First-principles data

| Formula | Symmetry | Theory | Remark | ΔE_f [eV/atom] |
|---|---|---|---|---|
| B₃P₂As | Cmc2₁, #36 | PBEsol | - | -0.28 |
| Nb₂TiN₃ | P3̄m1, #164 | PBE | doubtful: it includes the strain energy of another functional's geometry | -1.24 |
| Sn₂AgAu | Pmma, #51 | PET-OMat-S (machine-learned potential) | - | -0.09 |
| Pt2HgTe3 | P-3m1 | LAK | doubtful: it includes the strain energy of another functional's geometry | -0.35 |